Simulation summary

Compound & Space group & observed & Method & Remark & E$_{f}$ [eV atom⁻¹] \\
\hline
Ca3AsSb & Pmm2 & - & vdW-DF-cx & - & -1.0 \\
ordered In$_{0.5}$Ga$_{0.5}$As$_{0.5}$P$_{0.5}$ & Pmn2$_{1}$, No. 31 & - & r2SCAN+D3(BJ) & doubtful: it includes the strain energy of another functional's geometry & -0.4 \\
scandium nitride (ScN) & P6$_{3}$/mmc, No. 194 & ScN (Fm-3m): formation enthalpy -285 kJ/mol, or -1.48 eV/atom (298 K) & GGA-PBEsol & - & -2.0 \\
BiGaAl2Sb4 & P-4m2 & - & r2SCAN meta-GGA & - & -0.1 \\
vanadium tantalum silicide (VTaSi$_{2}$) & Pmmm, No. 47 & - & SCAN & - & -0.2 \\
ordered Cd$_{0.75}$Mg$_{0.25}$S$_{0.5}$Se$_{0.5}$ & Cmm2, No. 35 & - & GGA-PBEsol & - & -0.8 \\
ReSnS$_{2}$Se$_{2}$ & P3m1, No. 156 & - & GGA-PBEsol & doubtful: it includes the strain energy of another functional's geometry & -0.1 \\
lithium silver fluoride (LiAgF$_{2}$) & I$\bar{4}$2d, No. 122 & - & r2SCAN meta-GGA & doubtful: it includes the strain energy of another functional's geometry & -2.1 \\
Nb3Si4As2 & C222 & - & GGA-PBEsol & - & -0.6 \\
ordered W$_{0.5}$Mo$_{0.5}$SSe & Pm, No. 6 & - & DFT-LDA & doubtful: it includes the strain energy of another functional's geometry & -0.9 \\
intermetallic RuFe$_{5}$Pt$_{2}$ & Cmmm, No. 65 & - & GGA-PBEsol & doubtful: it includes the strain energy of another functional's geometry & 0.0 \\
ordered Sn$_{0.0625}$Ge$_{0.0625}$Si$_{0.875}$ & P$\bar{4}$2m, No. 111 & - & GGA-PBEsol & - & 0.0 \\